Computed values

r²SCAN+D4 run on AgNO3·H2O [P1] (remark: or more) finished: heaviest principal electron mass = 50 m₀, mh* along the heaviest direction = 50 m₀
r²SCAN+D4 run on BiI₂Br [Immm, No. 71] (remark: or more) finished: heaviest principal electron mass = 50 m₀
r²SCAN+D4 run on ordered Zr₀.₅Ti₀.₅NI [Pmm2, No. 25] (remark: or more) finished: heaviest principal electron mass = 50 m₀
r²SCAN+rVV10 run on InSn₂I₅ [I4/mcm, No. 140] (remark: or more) finished: heaviest principal electron mass = 50 m₀
r²SCAN+D4 run on Bi₃O₂S₂Cl [I4mm, No. 107] (remark: or more) finished: heaviest principal electron mass = 50 m₀, mh* along the heaviest direction = 50 m₀
a calculation of effective masses (r²SCAN on HSE06's structure, without spin-orbit coupling) run on CaMg₄O₅ [R3̄m, No. 166] (remark: or more) finished: heaviest principal electron mass = 50 m₀
r2SCAN run on Pb₂GaNbO₆ [Amm2, No. 38] (remark: or more) finished: heaviest principal electron mass = 50 m₀
r2SCAN run on InSn₂Ta₃O₁₀ [P4/mmm, No. 123] (remark: or more) finished: heaviest principal electron mass = 50 m₀
r²SCAN+D4 run on Ac2GeI2 [R-3m] (remark: or more) finished: heaviest principal electron mass = 50 m₀
r²SCAN+D4 run on ordered W₀.₂₅Mo₀.₇₅Se₀.₅S₁.₅ [P6̄m2, No. 187] (remark: or more) finished: heaviest principal electron mass = 50 m₀
r²SCAN+rVV10 run on CrCl₂ [Pnnm, No. 58] (remark: or more) finished: heaviest principal electron mass = 50 m₀
r2SCAN run on K2SrTa2O7 [I4/mmm] (remark: or more) finished: heaviest principal electron mass = 50 m₀
r2SCAN run on Lu₂ZrO₂I₄ [P3m1, No. 156] (remark: or more) finished: heaviest principal electron mass = 50 m₀, mh* along the heaviest direction = 50 m₀
r²SCAN+D4 run on Ar₂Hg [P3̄m1, No. 164] (remark: or more) finished: heaviest principal electron mass = 50 m₀, mh* along the heaviest direction = 50 m₀
r²SCAN+rVV10 run on SrLaCrS₄ [I4mm, No. 107] (remark: or more) finished: heaviest principal electron mass = 50 m₀
r²SCAN+D4 run on WMoSe2S2 [P-6m2] (remark: or more) finished: heaviest principal electron mass = 50 m₀
r²SCAN+rVV10 run on GaAlHfS5 [P-3m1] (remark: or more) finished: heaviest principal electron mass = 50 m₀, mh* along the heaviest direction = 50 m₀
r2SCAN run on YOCl [R-3m] (remark: or more) finished: heaviest principal electron mass = 50 m₀
a calculation of effective masses (r²SCAN on HSE06's structure, without spin-orbit coupling) run on MgTiN₂ [Pmmn, No. 59] (remark: or more) finished: heaviest principal electron mass = 50 m₀
r²SCAN+rVV10 run on Lu₂CCl₂ [P3m1, No. 156] (remark: or more) finished: heaviest principal electron mass = 50 m₀, mh* along the heaviest direction = 50 m₀
a calculation of effective masses (r²SCAN on HSE06's structure, without spin-orbit coupling) run on Mg₃ScO₃N [P4/nmm, No. 129] (remark: or more) finished: heaviest principal electron mass = 50 m₀, mh* along the heaviest direction = 50 m₀
r²SCAN+rVV10 run on tetragonal CsAuI₃ perovskite (remark: or more) finished: heaviest principal electron mass = 50 m₀